According to r2SCAN+rVV10, the reaction O-H* + Y(MeCp)3 → O-Y(MeCp)2* + MeCpH (Y(MeCp)3 = tris(methylcyclopentadienyl)yttrium) on non-crystalline HfO2 with 6.7 surface OH groups per square nanometer (lateral cell area: 1.19 nm²) (remark: one patch of a glass that a learned potential made) has a zero-point correction to the transition-state energy (relative to the separated reactants) of -0.08 eV.